First-principles data

Task: estimate the r²SCAN+D4 result for BaAu3Si (R3m) (remark: doubtful: it includes the strain energy of another functional's geometry).
Answer: ΔE (vs. I4mm phase) -19.97 meV/atom